First-principles data

Q: What does HSE06 give for trigonal HgZn5Se4Te2 (P31m)?
A: The average volume per atom is 26 A^3/atom.

Q: What does EAM (force field) give for tetragonal Pd4Al (I4/m)?
A: The average volume per atom is 15 A^3/atom.

Task: estimate the HSE06+D3(BJ) result for β-oxygen (R-3m).
Answer: average volume per atom 22 A^3/atom

Q: What does r2SCAN give for Ta2V2HfCr7Mo4 (I-42m)?
A: The average volume per atom is 14 A^3/atom.

Task: estimate the N12 result for hexagonal ZrAgIn (P-62m).
Answer: average volume per atom 20 A^3/atom

Task: estimate the PET-OMat-S (machine-learned potential) result for tetragonal FeNi5As (P4/mmm) (at 7.5 GPa).
Answer: average volume per atom 12 A^3/atom

Q: What does MACE-MPA-0 (machine-learned potential) give for orthorhombic Cu2Ag6In (Immm)?
A: The average volume per atom is 17 A^3/atom.

Q: What does r2SCAN+rVV10 give for Mo2PtS6 (P-3m1)?
A: The average volume per atom is 18 A^3/atom.